First-principles data

According to r²SCAN, ZrAgGa [F-43m] (remark: doubtful: the gap is so narrow that the bands may be inverted) has an electron effective mass of 0.13 m0.

According to GGA-PBEsol, InSiP [R3m] (remark: doubtful) has an electron effective mass of 0.18 m0.

According to r²SCAN, Ca6ZrSe2S6 [Fm-3m] has an electron effective mass of 0.68 m0.

According to r2SCAN+D3(BJ)-ATM, MgCdSnSe2S [Cm] (remark: doubtful) has an electron effective mass of 0.26 m0.

According to GLLB-SC, Ca3SeC3 [P-6m2] (remark: doubtful) has an electron effective mass of 1.25 m0.

At the r²SCAN level, Sc3Al2GaN6 [P3m1] shows an electron effective mass of 0.29 m0.

At the HSE level, MgLuNO [Pmma] shows an electron effective mass of 0.30 m0.

At the r²SCAN level, SrAg2S2 [P-3m1] shows an electron effective mass of 0.20 m0.

At the HSE level, Sr2RuTlO6 [Fm-3m] (remark: not the ground state) shows an electron effective mass of 0.25 m0.

At the r²SCAN level, PbZn3Se2Te2 [Cm] shows an electron effective mass of 0.22 m0.

According to r²SCAN, La4S2TeSeH4 [C2/m] has an electron effective mass of 0.42 m0.

At the GGA-PBEsol level, CaMg2Sb2 [P-3m1] (+3% biaxial strain in the (0001) plane) shows an electron effective mass of 0.29 m0.

At the r²SCAN level, Sc2InAl2N5 [R-3m] shows an electron effective mass of 0.46 m0.

According to GGA-PBEsol, HfPbSi2O8 [I-4m2] has an electron effective mass of 0.35 m0.

According to HSE, NaCuS [P63/mmc] has an electron effective mass of 0.20 m0.

At the DFT-LDA level, BAl4Sb5 [I-4] (remark: doubtful) shows an electron effective mass of 0.31 m0.

At the r²SCAN level, HfZrGe2O8 [I-4m2] shows an electron effective mass of 0.53 m0.

According to r²SCAN, Be2CdZnO4 [P3m1] has an electron effective mass of 0.40 m0.

According to HISS, Tl2AgRhH6 [P-3m1] has an electron effective mass of 0.46 m0.

At the r2SCAN+D3(BJ)-ATM level, LiAgGa2S4 [I-4] shows an electron effective mass of 0.26 m0.

According to DFT-LDA, Rb5AuI4 [I4/mmm] has an electron effective mass of 0.49 m0.

According to r²SCAN, In4SnO8 [C2/m] has an electron effective mass of 0.23 m0.

According to r2SCAN+D3(BJ), K4ZnBiSb [R3m] has an electron effective mass of 0.23 m0.

According to r²SCAN, CaSrSi [F-43m] has an electron effective mass of 0.53 m0.